First-principles data

DFT (PBEsol) run on TiSn3S8, sheet, on the lattice of ZrSn3S8 finished: effective mass of electrons = 0.45 m₀